- substitutional Re on the Ta site in amorphous Ta4N5, mean over sites: r2SCAN (remark: a learned potential made the glass) net atomic charge of Re from Bader analysis 1.02 e, Re Bader volume 14.9 Å³, local moment on the Re atom 0.0 μB, nearest-neighbour distance from Re 2.07 Å